[DFT (r2SCAN)] an N vacancy with added 2 H near the interface of SiO2 on the polar faces of GaN, 1.3 Å into the GaN from interface 1, the Ga face, (0001), of GaN against SiO2 (remark: one site in one model; the defect moves or rebonds away from this site; includes a wider rearrangement of the stack; not checked against measurements): total energy gain from adding 2 free H atoms, charge state 0 throughout = 4.25 eV, total energy gain from adding 2 free H atoms, charge state -1 throughout = 4.98 eV
[LAK ΔSCF on r2SCAN geometries] amorphous Ga-Zn-O with Ga:Zn = 1:1, O atom (neighbours Ga at 1.80 Å (which has 4 O), Zn at 1.91 Å (4 O), Zn at 1.91 Å (4 O); 3.32 Å from the defect) at an O vacancy (charge +2; the missing O was bonded to 1 Ga and 2 Zn; nearest metals Zn at 2.5 Å, Zn at 2.5 Å, Ga at 2.8 Å, Ga at 3.1 Å and Ga at 3.4 Å) (remark: not checked against measurements; a learned potential made the glass; includes a lasting rearrangement of the glass; without the cell's charged background, about 0.2 eV higher per unit of positive charge): ΔEB(O 1s) with respect to the pristine-film O average = -0.29 eV
[G0W0@ωB97X-D3(BJ)//ωB97X-D3(BJ)] gaseous WBr, name: tungsten monobromide (remark: not checked against measurements): binding energy of occupied level 1, counted from the highest, with levels of like energy grouped = 8.1 eV, binding energy of occupied level 2, counted from the highest, with levels of like energy grouped = 8.6 eV, binding energy of occupied level 3, counted from the highest, with levels of like energy grouped = 8.9 eV, binding energy of occupied level 4, counted from the highest, with levels of like energy grouped = 10.4 eV, binding energy of occupied level 5, counted from the highest, with levels of like energy grouped = 11.0 eV, binding energy of occupied level 6, counted from the highest, with levels of like energy grouped = 11.6 eV
[r2SCAN+rVV10//rev-vdW-DF2] the reaction Ti(CH3)Cl3* → Ti(CH3)Cl2* + Cl* on Si/Ti-terminated Ti5Si3(0001) (remark: the same calculation in rev-vdW-DF2 missed its lab check; run without spin, with rev-vdW-DF2's change with spin added; the program warned about an electronic state; it probably has a faster way to split): transition-state energy relative to the adsorbed reactant = 0.13 eV, transition-state energy relative to the gas-phase reactant = -2.87 eV
[LC-ωPBE-D3(BJ)/SMD//B3LYP-D4] In-As bond breaking by HF(aq) in InAs modeled as an In(OH)2(H2O)-AsH2 cluster, no further explicit waters, etchant at 1 mol/L, an alternative to the lowest path found, a path on which the metal first binds the new group (remark: this method missed its lab check; the metal has fewer neighbors than in many solids, so may react far more easily than its film; the metal may hold too few waters; ωB97M-V's barriers on metals are below measured ones): ΔG‡(25 °C, largest rise from reactants or any earlier minimum) = 100.5 kJ/mol
[hybrid DFT (HSE06)] monoclinic ZrO2 in P2_1/c, #14, Er(Zr) center, Δμi = 0 for all elements, relative to the elemental phases (remark: a hybrid suits this metal reservoir poorly; the guest's 4f shell is frozen; not checked against measurements): charge-state +2 formation energy (EF at the VB maximum) = 1.40 eV, charge-state +1 formation energy (EF at the VB maximum) = 1.85 eV
[r2SCAN+rVV10] 6-cation-layer CeO2(100) slab (fluorite, Fm-3m) in vacuum, with 3 adsorbed HF per face in a 29 Å² surface unit cell (remark: not checked against measurements): average bond length of 2-fold coordinated surface F = 2.31 angstrom, average Bader charge of surface F_2c = -0.72 e, average M–OH bond length for surface OH coordinated to 2 cations = 2.26 angstrom, average Bader charge of surface OH bonded to 2 cations = -0.54 e, average QTAIM charge of surface H2O without cation coordination = 0.05 e
[DFT (r2SCAN)] Ta at the metal/ceramic-type coincidence boundary joining Rh(111) to the Si-terminated (111) face of 3C-SiC, solute on the most open Rh site, one per 0.75 nm², 4:3 cell match, 30° rotation, SiC strain 0.7% and 0.7% (remark: not checked against measurements; an idealized interface, with no sites tried inside the SiC): solute binding energy relative to a substitutional site in bulk Rh, negative if bound = 1.29 eV
[transition-state theory on r2SCAN+rVV10] clean GaAs(001)-c(4×4)α surface, reaction AsH2C(CH3)3(g) → AsHC(CH3)3* + H* (dissociative adsorption; AsHC(CH3)3 goes to the Ga atom and H to the As atom) at the two atoms of one dimer (bare Ga and bare As), site: central dimer of a block, cell area: 1.28 nm² (remark: this method missed its lab check on barriers): log10(k/s⁻¹) from the adsorbed state at 400 °C = 3.9, log10(k/s⁻¹) from the adsorbed state at 550 °C = 5.6, log10(k/s⁻¹) from the adsorbed state at 700 °C = 6.7
[DFT (PBEsol)] hydroxylated (101) face of α-cristobalite SiO2 with 4.9 OH nm⁻² present as single silanols, band of the antisymmetric C-H stretch of CH2 bonded to C and O (the lower in wavenumber of 2 such; one mode per cell) at the reacting site after the step O-HfCl3* + glycol → O-HfCl2(OCH2CH2OH)* + HCl (earlier: HfCl4 binds at O-H and loses Cl as HCl), lateral cell size 1.6 nm² (remark: such values missed their lab check in r2SCAN+rVV10; another conformer than in r2SCAN+rVV10; the product may have lower forms): band position (harmonic approximation) = 2991 1/cm
[DFT (PBEsol)] pristine Ir(111) slab, band of the C-C stretch of CH bonded to two C and Ir (mixed with the skeletal bend at Ir bonded to two C and 9 Ir; the 3rd highest in wavenumber of 3 such; one mode per cell) at the reacting site after the step RuCp2 → Ru(C5H5)* + C5H5*, lateral cell size 1.0 nm² (remark: the product may have lower forms): average length of the bonds undergoing the stretching vibration = 1.479 angstrom
[rev-vdW-DF2] NH2NH adsorbate on Mo(321) precovered with acetylacetonate (acac) at an areal density of 1.8 nm⁻², 1.67 nm² cell, acac: acetylacetonate (remark: the layer has a lower arrangement that the search missed): smallest bond length between N of the adsorbate and Mo of the surface = 2.17 angstrom, N–H bond length in the adsorbate = 1.03 angstrom, d_N–N of the adsorbed species = 1.47 angstrom
[harmonic transition-state theory on optB88-vdW//rev-vdW-DF2] the reaction (Cp)* → cyclo[CCHCHCHCH]* + H* on Al-terminated D023-ZrAl3(110) (remark: the same calculation in rev-vdW-DF2 missed its lab check on barriers): log10 of the forward rate constant in s⁻¹ at 200 °C = 0.5, log10 of the forward rate constant in s⁻¹ at 300 °C = 2.7, log10 of the forward rate constant in s⁻¹ at 400 °C = 4.2, log10(k_rev/s⁻¹) at 300 °C, per site at unit coverages = 3.8
[DFT (r2SCAN)] amorphous 2:3:1 indium-gallium-zinc oxide, O atom (bonded to 2 In, 1 Ga and 1 Zn; to 2 In and 1 Ga without the defect; 3.91 Å from the defect) at interstitial H (charge -1; as a hydroxyl; nearest metals Zn at 2.4 Å, Ga at 2.6 Å, In at 2.7 Å, In at 2.8 Å and Ga at 3.0 Å) (remark: not checked against measurements; a learned potential made the glass; it may ionize in a larger cell; metals trap two of the electrons, and in HSE06 such forms are almost never as stable as charge +1; without the cell's charged background, about 0.2 eV higher per unit of positive charge; with the core hole its sign may differ): initial-state ΔBE(O 1s) vs. the O mean in the defect-free film = 0.37 eV, initial-state chemical shift of the O 1s XPS binding energy from the same atom's defect-free value = 0.32 eV
[r2SCAN+rVV10//rev-vdW-DF2] elementary step RuOF4* → RuF4* + O* on B-covered Ru(0001) with 23.6 preadsorbed B atoms per nm², simulation cell of 1.02 nm² in the surface plane (remark: the same calculation in rev-vdW-DF2 missed its lab check on clean surfaces' barriers; the layer has a lower arrangement that the search missed; the surface itself rearranges; the layer rearranges into a higher form than its reference, and a lower one may exist; the search may have missed a lower arrangement of the layer; further bonds break past the saddle): transition-state energy relative to the gas-phase reactant = -5.27 eV
[HSE06-D3(BJ)//r2SCAN+rVV10] (001) surface of SnF4, reaction Sn(CH3COO)3* + F* → Sn vacancy + SnF(CH3COO)3(g) at a top Sn atom (originally bonded to 6 F), lateral cell area of 1.65 nm² (remark: not checked against measurements): desorption energy (E_des) of the etch product = 3.54 eV
[BEEF-vdW on rescaled rev-vdW-DF2 geometries] subsurface Cl migration toward the (110) surface of Rh, 1.6 Cl/nm², subsurface (2.15–4.3 Å) → surface, most stable sites (remark: not checked against measurements; metastable, as a structure with a displaced host atom lies over 1 eV lower; a lower route may have been missed): energy barrier for the entire pathway, neglecting zero-point vibrational energy = 0.22 eV
[HSE06-D3(BJ)//r2SCAN+rVV10] GaN(0001), with OH on three in four of the top Ga atoms and H2O on the rest, reaction O-H* + InMe3 → O-InMe2* + CH4 (first ligand exchange), 1.05 nm² cell (remark: not checked against measurements; the polar slab has an unscreened field): reaction energy at the most stable site found, from separated reactants to separated products = -2.20 eV
[PW6B95-D3(BJ)//ωB97X-D3(BJ)] the gas-phase ligand exchange Ta(N(CH3)2)5 + SiH2Cl2 → Ta(N(CH3)2)4Cl + SiH2ClN(CH3)2 (remark: not checked against measurements): heat of reaction ΔH at 298 K = -71.9 kJ/mol
[r2SCAN-D4/SMD//B3LYP-D4] aqueous-phase hydrolysis of the Ti-O linkage by H3O⁺ in the Ti(OH)3-OTi(OH)3 cluster representing TiO2, 1 M etchant, +6 explicit H2O, hydrolytic cleavage (remark: this method missed its lab check; the change with temperature is unreliable; the metal has fewer neighbors than in many solids, so may react far more easily than its film; the metal may hold too few waters; ωB97M-V's barriers on metals are below measured ones; forms with a further bridge, which can be much lower, were left out): log₁₀(k_TST/s⁻¹) per bond (80 °C, [etchant] = 1 M) = 4.1, log₁₀(k_TST/s⁻¹) per bond (160 °C, [etchant] = 1 M) = 5.7
[r2SCAN + T-matrix and Boltzmann transport] 4H-SiC in P63mc, Re on C's site, 4H polytype, quasi-cubic (k) C site, charge +3, Re relaxed off the site, no free-carrier scattering, 1e20 defects/cm³, averaged over directions (remark: this method missed its lab check on dopants that give free carriers): lattice thermal conductivity at 300 K with defect scattering from the mass difference only = 133 W/(m·K)
[transition-state theory on r2SCAN+rVV10] a-Ta2O5, reaction Ta-O + H2S → Ta-SH + H-O of one molecule with one Ta-O bond, site selected as typical, Ta–O distance 1.9 Å, first shell of 6 O for the attacked Ta and 2 Ta for the leaving O, Ta–O–Ta = 141° (remark: not checked against measurements; a learned potential made the glass; other bonds change too; may be several orders of magnitude too high; the search is unsure in glasses with a metal; the attacked bond doesn't fully break; no tunnelling or back reaction): log10 rate coefficient (s⁻¹, molecule already at the bond, 25 °C) = 5.4, common logarithm of the rate per bond in s⁻¹ at sorption equilibrium with 1 bar of gas at 25 °C = -34.0
[HSE06 on r2SCAN+rVV10 geometries] rock salt ZnO with Si on 2.08% of the cation sites and compensating vacancies on 2.08% of the cation sites, stress-free, one quasi-random Zn46SiO48 cell (remark: this method missed its lab check): calculated band gap (counting any defect levels) = 2.83 eV
[r2SCAN-D4/SMD//B3LYP-D4 with no outer waters] the aqueous conversion of [Ce(C6H5O7)(H2O)5]⁺ (dodecahedral, singlet, ligand bound by 1 alcohol O and 2 carboxyl O, protonated at carboxyl O) to [Ce(C6H6O7)(OH)(H2O)3]⁺ (pentagonal bipyramidal, singlet, ligand bound by 1 alcohol O and 2 carboxyl O, protonated at carboxyl O ×2), balanced by liquid water; ligand, in any protonation state: citrate (remark: not checked against measurements): ΔG°(25 °C) = 18.6 kJ/mol